DFT results

Within ωB97M-V//ωB97X-D3(BJ), gaseous Ga(NH2)(NHtBu)2 (name: amidobis(tert-butylamido)gallium) (remark: the ion is at best metastable) is found to have a Ga 4p share of the extra electron's orbital in the relaxed anion of 39 %, a N 2p share of the extra electron's orbital in the relaxed anion of 23 %, a Ga 4s share of the extra electron's orbital in the relaxed anion of 21 %, a share of the extra electron's orbital in the relaxed anion that lies outside the free atoms' occupied shells of 9 % and a root-mean-square radius of the extra electron's orbital in the relaxed anion of 2.3 Å.